Calculated properties

1. tetragonal SrRuSn3 (space group I4mm): r2SCAN real part ε1 of the complex permittivity for 633 nm light -2.3, absorptive part ε2 of the complex permittivity for 633 nm light 16
2. KCo2RhCl8 (space group R-3): HSE06 calculated lowest direct bandgap 2.98 eV
3. Ti3TaSn2 (space group Cmmm): r2SCAN average volume per atom 18 Å³ per atom
4. orthorhombic Y4PdTe (space group Pnma): r2SCAN ΔEf -0.8 eV/atom